Relaxed structures from a DFT study of an O vacancy near the interface of SiO2 on Si3N4 (model 2)

They can include metastable forms and reference structures, such as a clean host or a free molecule. Learned potentials proposed many of the starting structures, and made any amorphous part.

A periodic cell (H34N162O143Si188, charge +2), relaxed in HSE06:
527
Lattice="11.3 11.3 0 -11.3 11.3 0 -0.2279 0.9257 25.4412" pbc="T T T"
O -1.433 2.135 0.101
O 3.122 3.41 0.131
O -0.82 9.267 0.125
Si -9.763 11.977 0.138
Si 1.513 11.954 0.141
O -1.443 13.435 0.107
O 3.104 14.684 0.13
O -0.801 20.571 0.119
H -4.978 5.014 0.347
H -4.994 16.325 0.378
H -8.864 9.189 0.649
N -4.059 5.168 0.744
H 2.424 9.168 0.688
O -0.622 6.547 0.824
N -4.072 16.478 0.768
N 2.089 17.113 0.844
O -0.627 17.848 0.808
N 2.095 5.833 0.863
H -3.668 8.99 0.882
H 7.591 9.001 0.898
Si -2.593 12.588 0.902
Si 8.714 12.587 0.889
O 2.91 12.222 0.968
O -8.376 12.255 0.978
H 2.623 6.651 1.141
H 2.633 17.919 1.127
N -4.308 8.282 1.198
N 6.968 8.287 1.232
N -10.954 11.475 1.236
Si 0.227 9.705 1.296
N 0.331 11.455 1.252
Si 0.247 21.025 1.278
N 7.347 13.644 1.351
N -3.955 13.653 1.367
N 1.829 9.095 1.504
Si -8.191 13.796 1.472
Si 3.093 13.759 1.465
N 1.849 20.418 1.471
N -1.71 4.225 1.559
Si -3.983 6.619 1.635
N -1.718 15.53 1.554
Si -3.988 17.927 1.663
Si -3.413 3.951 1.784
Si -3.415 15.259 1.798
H 5.667 11.732 1.903
H -5.643 11.752 1.934
Si -1.114 17.044 2.149
N 1.59 3.025 2.218
Si 1.736 4.835 2.21
Si -1.108 5.742 2.165
N 1.572 14.286 2.212
Si 1.725 16.098 2.179
Si -5.286 13.1 2.41
Si 6.012 13.081 2.387
N -5.435 6.669 2.503
Si -5.411 8.354 2.509
N -2.087 12.142 2.512
N 9.222 12.144 2.498
N 4.489 14.021 2.477
N -6.799 14.058 2.491
N 5.878 6.665 2.559
Si 5.872 8.349 2.551
N -2.569 6.508 2.735
N -2.559 17.819 2.744
N -0.498 9.768 2.837
Si -0.5 11.489 2.773
Si 10.815 11.509 2.752
N -0.474 21.086 2.823
N -6.963 8.934 2.895
N 4.311 8.901 2.935
N 0.37 5.56 3.044
Si -8.602 9.334 2.967
Si 2.672 9.306 3.008
N 0.364 16.839 3.014
H 5.353 6.014 3.105
H 5.339 17.323 3.054
H -1.186 9.136 3.211
H -8.616 11.69 3.229
H -1.179 20.461 3.177
H 2.708 11.665 3.262
N -3.82 4.261 3.48
N -3.794 15.575 3.503
N 2.766 4.91 3.584
N 2.754 16.174 3.556
N 2.808 10.845 3.832
N -8.475 10.874 3.796
Si 1.119 2.48 3.874
Si 1.1 13.744 3.88
Si 3.786 14.812 3.914
Si -7.49 14.851 3.932
Si -2.841 12.547 4.004
Si 8.459 12.549 3.984
N 6.792 13.043 3.964
N -4.504 13.059 3.986
N 0.285 0.974 4.09
Si -3.139 5.676 4.148
N -4.817 8.929 4.08
N 6.461 8.937 4.119
N 0.26 12.245 4.121
N 1.974 19.595 4.137
N 1.959 8.28 4.197
Si -3.122 16.995 4.167
H 0.998 19.86 4.235
H 0.997 8.58 4.337
Si 1.207 16.367 4.449
Si 1.223 5.096 4.489
Si -6.478 8.812 4.566
Si 4.8 8.801 4.608
N -8.624 13.735 4.59
N 2.66 13.698 4.583
Si 6.698 14.639 4.707
Si -4.566 14.654 4.736
N 0.354 3.651 4.904
N 0.345 14.936 4.897
N -2.117 2.463 5.039
N -2.127 13.768 5.064
N -6.229 15.084 5.077
N 5.036 15.056 5.061
N -1.739 5.477 5.186
N -4.275 6.422 5.222
N -7.037 7.224 5.151
N 4.257 7.218 5.215
N -2.465 11.282 5.2
N 8.85 11.287 5.177
N -1.714 16.789 5.204
Si -3.981 8.131 5.316
Si 7.313 8.15 5.348
N -4.255 17.735 5.262
Si -7.943 11.169 5.416
Si 2.603 18.716 5.434
Si 2.594 7.424 5.514
N -2.305 8.257 5.532
Si 3.331 11.134 5.459
N -2.3 19.57 5.521
Si -1.227 3.862 5.587
Si -1.219 15.16 5.619
Si -10.865 11.608 5.735
N 1.763 5.917 5.825
N -7.033 9.809 5.816
Si 0.408 11.588 5.786
N 1.737 17.237 5.753
N 4.244 9.783 5.867
N -0.108 9.922 5.95
Si 9.468 9.872 5.933
N -0.088 21.238 5.876
Si -1.849 9.862 5.968
Si -5.766 6.711 6.121
Si 5.545 6.723 6.169
N -7.001 12.432 6.177
N 4.274 12.401 6.21
Si 2.841 13.322 6.224
Si -8.436 13.356 6.227
N -9.312 11.83 6.323
Si -2.097 12.584 6.294
Si 9.208 12.588 6.272
N -3.935 15.131 6.298
N 7.334 15.098 6.261
Si -1.742 6.794 6.371
N 1.964 11.81 6.35
Si -1.721 18.122 6.362
N -5.054 8.234 6.687
N 6.257 8.247 6.735
Si -6.396 15.182 6.831
Si 4.851 15.156 6.815
N -0.529 1.169 6.905
N -0.544 12.486 6.933
N 2.1 19.332 7.012
Si 0.581 20.151 7.049
N 2.059 8.041 7.072
Si 0.513 8.813 7.147
N -0.293 7.219 7.16
Si -5.968 9.591 7.174
Si 5.306 9.587 7.236
N -8.076 14.787 7.17
N 3.169 14.751 7.164
N -0.272 18.588 7.157
Si -4.1 5.186 7.33
Si 1.261 6.477 7.334
N -5.81 16.782 7.331
N 5.447 16.769 7.285
Si 1.264 17.783 7.263
N -1.153 3.837 7.396
N -1.124 15.158 7.432
Si -4.051 16.527 7.357
N 8.823 10.05 7.522
N -2.493 10.06 7.546
N -5.149 11.056 7.51
N -2.731 6.187 7.641
N 6.121 11.062 7.553
N 8.203 12.748 7.631
Si -6.234 12.381 7.673
Si 5.008 12.372 7.735
N -3.089 12.772 7.659
Si 7.287 14.158 7.729
N -2.682 17.539 7.662
N 5.616 13.953 7.837
Si -3.966 14.199 7.775
N -5.641 13.962 7.852
Si -0.483 2.41 8.08
Si -3.588 11.191 8.14
Si 7.704 11.175 8.123
H -2.372 20.539 8.118
H -2.127 9.428 8.245
Si -0.528 13.693 8.152
H 0.058 21.957 8.393
N 0.363 20.998 8.512
N 1.106 2.714 8.59
Si 2.368 3.84 8.587
Si -2.043 4.857 8.562
N 0.128 9.503 8.635
H -0.062 10.495 8.617
Si 2.313 15.057 8.593
Si -1.972 16.233 8.598
N 1.802 16.762 8.591
N -3.603 4.155 8.737
N 1.839 5.516 8.696
H -7.389 8.576 8.725
N -6.747 9.358 8.651
N 4.553 9.374 8.722
N 1.048 13.96 8.693
N -3.532 15.506 8.777
H 4.049 8.504 8.91
N -7.061 12.068 9.209
N 4.202 12.11 9.287
H 7.743 11.005 9.55
H -3.594 11.065 9.569
N -0.966 1.951 9.789
Si -6.824 10.494 9.883
Si 4.447 10.529 9.945
N -1.038 13.252 9.857
N -1.221 5.265 10.016
N -1.068 16.684 10.035
Si 2.197 17.625 9.979
N 3.54 18.643 9.979
Si 0.051 20.332 9.991
Si 2.226 6.427 10.103
N 3.696 7.31 10.115
N -8.086 14.712 10.127
N 3.119 14.726 10.144
H 4.489 18.307 10.06
Si 0.674 2.244 10.174
Si 0.025 8.83 10.19
H 4.599 6.898 10.299
Si 0.619 13.482 10.299
Si -7.788 13.031 10.38
N 1.083 18.958 10.402
N 1.354 7.832 10.509
H -4.232 8.414 10.549
Si 3.499 13.071 10.518
N -1.385 19.497 10.508
N -1.546 8.129 10.613
H 7.252 8.186 10.551
N -9.423 12.479 10.686
N 1.876 12.473 10.83
N -8.299 10.017 10.86
Si -0.529 18.095 10.876
N 3.048 10.086 10.967
Si -1.673 6.525 11.069
N -5.6 10.635 11.116
N 5.736 10.698 11.121
Si 2.801 19.665 11.12
N 0.703 3.556 11.231
Si 2.895 8.412 11.187
N 0.184 10.209 11.161
N 7.839 12.835 11.224
N 0.268 21.518 11.157
N -3.561 12.868 11.282
Si 9.47 13.321 11.326
Si -2.871 19.913 11.302
Si -3.046 8.666 11.364
N -2.745 10.347 11.432
N 8.64 10.309 11.434
Si -9.571 11.012 11.446
Si -1.906 13.319 11.405
H 7.208 13.617 11.367
N 0.557 14.815 11.362
Si 2.296 3.974 11.506
Si -0.622 4.528 11.507
H -4.175 13.651 11.461
Si 2.164 15.244 11.517
N 2.204 16.906 11.519
N 2.327 5.606 11.627
O -3.258 6.33 11.585
Si 1.671 10.976 11.574
Si -0.786 15.832 11.56
Si -4.085 11.323 11.735
Si 7.273 11.305 11.704
Si -1.206 10.67 12.013
N -7.181 12.614 12.008
Si -1.132 21.971 12.016
N 4.377 12.913 12.086
O -4.174 17.276 12.101
N -1.806 3.512 12.164
N -2.018 14.871 12.193
N -0.6 6.037 12.365
N -0.929 12.323 12.433
N 10.444 12.324 12.389
O 4.594 16.683 12.371
N -0.49 17.36 12.401
Si -6.286 11.208 12.567
Si 5.077 11.371 12.561
N 3.1 19.123 12.681
O 4.56 5.242 12.787
N 3.271 7.855 12.767
Si 3.198 17.427 12.811
O 2.645 14.711 12.948
O 7.006 15.246 12.893
O 2.567 3.282 12.975
Si 3.211 6.18 12.971
N -2.896 19.492 12.985
N -3.174 8.264 13.078
Si -3.532 6.592 13.229
N -9.593 11.566 13.232
Si -8.323 13.081 13.161
Si -5.222 16.57 13.178
H -7.78 8.453 13.346
N 1.513 11.224 13.314
N 6.62 11.367 13.34
N -4.78 11.329 13.364
Si 5.7 16.067 13.381
Si -2.769 3.906 13.513
H 3.579 8.501 13.476
O -7.294 10.305 13.482
O 4.045 10.543 13.467
Si 3.889 13.849 13.475
O -4.473 15.168 13.543
Si -3.493 17.98 13.452
N -1.055 10.167 13.648
N -0.833 21.485 13.643
Si -2.814 15.217 13.692
Si -0.103 11.589 13.83
Si -0.046 23.009 13.792
O -4.978 6.201 13.884
N -2.489 5.503 14.097
Si -0.955 6.282 14.084
N -2.383 16.837 14.147
Si -0.851 17.596 14.109
O 4.917 14.896 14.194
Si -1.991 20.375 14.216
Si -2.17 9.062 14.252
Si 2.876 11.297 14.313
O 2.838 17.037 14.33
O -4.88 17.732 14.316
O 2.698 5.745 14.42
Si -8.35 11.072 14.438
O -7.824 12.616 14.623
O 3.418 12.806 14.601
O -1.27 7.767 14.715
O 8.726 14.098 14.687
O -1.117 19.096 14.738
O -2.411 14.12 14.816
O 0.186 5.681 15.047
Si -4.418 11.01 15.03
Si 6.923 10.97 14.987
O 0.318 16.986 15.025
O 8.213 9.919 15.094
O -3.195 9.925 15.22
O 0.143 0.94 15.269
O 0.013 12.182 15.294
Si 1.685 5.543 15.648
Si 1.829 16.827 15.584
O 5.636 10.256 15.682
O -5.746 10.355 15.726
O 2.901 10.546 15.729
O -8.455 10.334 15.822
O -4.144 12.414 15.814
O 7.146 12.357 15.829
Si 8.262 13.492 16.132
O 1.757 4.03 16.22
Si -3.002 13.501 16.21
O 1.904 15.338 16.194
Si 4.265 10.114 16.533
Si -7.022 10.076 16.658
O 2.243 17.945 16.672
Si -0.334 0.845 16.847
O 2.118 6.627 16.759
O 9.423 12.595 16.845
O 4.005 8.57 16.895
Si -0.353 12.148 16.878
O -7.166 8.538 17.044
O -1.902 12.595 16.993
O 7.829 14.778 17.038
O -3.491 14.788 17.087
O -8.31 13.304 17.34
O -2.306 5.94 17.422
O 3.029 13.289 17.363
Si 1.787 14.303 17.437
O -2.296 17.242 17.418
O 0.051 21.962 17.413
Si 1.736 3.007 17.467
O 0.042 10.685 17.488
O 0.463 13.387 17.485
O -0.62 19.343 17.529
O 0.437 2.053 17.552
O -0.635 8.054 17.555
Si 2.939 7.659 17.705
Si 2.981 18.918 17.733
O 4.365 11.046 17.842
O -7.003 11.07 17.905
Si -3.406 4.841 17.952
Si -3.412 16.166 17.968
O -4.901 5.5 18.079
O -4.898 16.839 18.083
Si 0.247 20.534 18.228
Si -1.214 6.743 18.334
O 1.788 8.678 18.337
Si 0.231 9.247 18.264
Si -1.2 18.04 18.325
O 1.806 19.952 18.304
Si 3.777 12.398 18.477
Si -7.568 12.455 18.493
O 3.948 6.78 18.662
O 3.928 18.002 18.705
O 1.772 3.835 18.836
O 0.062 5.833 18.78
O 1.78 15.141 18.807
O 0.086 17.145 18.767
O 4.971 13.319 19.048
O -6.366 13.374 19.04
Si -6.045 17.241 19.187
Si 5.263 17.186 19.205
O -2.811 4.498 19.408
O -2.812 15.845 19.43
Si 0.818 4.764 19.748
O -1.922 7.283 19.693
O -0.464 9.455 19.733
O 2.747 12.047 19.692
O -8.6 12.124 19.703
Si 0.829 16.057 19.729
O -1.901 18.601 19.678
O -0.445 20.771 19.693
O 4.693 15.814 19.841
O -6.622 15.868 19.828
O -2.534 13.401 20.124
O 8.778 13.371 20.13
Si 4.958 14.313 20.327
Si -6.357 14.369 20.322
O -0.382 3.84 20.367
O -5.277 6.691 20.394
O -0.381 15.148 20.35
O -5.285 18.03 20.388
Si -1.984 3.601 20.457
Si -1.985 14.924 20.458
Si -1.442 8.502 20.643
Si -1.424 19.825 20.621
O 1.872 5.441 20.772
O 6.428 11.728 20.807
O -4.883 11.76 20.793
O 1.875 16.727 20.767
Si -3.833 12.983 21.005
Si 7.479 12.951 21.012
O -4.88 14.247 20.985
O 6.432 14.214 21.003
O -2.779 9.17 21.271
Si 2.947 12.397 21.267
Si -8.362 12.451 21.279
O 3.744 13.833 21.315
O -7.562 13.885 21.322
O -2.759 20.489 21.257
O -0.499 19.277 21.826
O -0.523 7.943 21.851
O -7.331 11.343 21.877
O 3.974 11.303 21.899
O -2.426 3.986 21.951
Si -5.393 6.489 22.009
O 1.525 12.385 22.047
O -2.419 15.297 21.959
Si -5.386 17.804 21.999
Si 2.663 6.05 22.075
Si -5.743 11.321 22.136
O -9.779 12.415 22.062
Si 2.658 17.332 22.074
O 4.286 6.269 22.207
O 2.104 7.56 22.166
Si 5.563 11.297 22.15
O 4.281 17.545 22.209
O 2.111 18.849 22.162
O 6.115 9.838 22.433
O -5.202 9.856 22.408
O -3.155 12.616 22.437
O 8.159 12.592 22.445
Si -3.787 9.101 22.558
Si 7.539 9.098 22.551
O 1.091 9.921 22.562
O -4.683 16.492 22.6
O 6.623 16.489 22.616
O 1.127 21.231 22.573
O -4.437 7.616 22.726
Si 0.808 8.349 22.671
O -4.396 18.907 22.712
Si 0.826 19.659 22.664
Si -10.504 11.403 23.125
Si 0.778 11.394 23.117
Si -3.39 4.415 23.178
Si -3.398 15.724 23.176
O 2.148 5.071 23.253
O 2.135 16.356 23.251
O -0.83 11.544 23.378
O -0.811 22.844 23.379
O -5.438 12.238 23.46
O 5.869 12.227 23.466
O -2.924 9.817 23.762
O 8.403 9.808 23.757
Si -3.978 12.872 23.811
Si 7.329 12.859 23.812
O -4.068 14.466 23.959
O 7.243 14.454 23.959
O -2.408 5.174 24.214
O 0.582 7.983 24.212
O -2.423 16.482 24.219
O 0.578 19.276 24.197
Si -1.955 10.96 24.446
Si 9.36 10.958 24.441
O 1.061 2.851 24.561
Si 1.574 4.398 24.592
O -9.784 11.631 24.571
O 1.49 11.612 24.57
O 1.039 14.132 24.564
Si 1.558 15.678 24.589
N 0.156 5.267 25.084
N -3.063 12.203 25.127
N 8.249 12.195 25.126
N 0.145 16.558 25.08
Si -1.432 4.665 25.426
Si 0.428 6.949 25.408
Si -1.445 15.963 25.425
Si 0.422 18.242 25.394
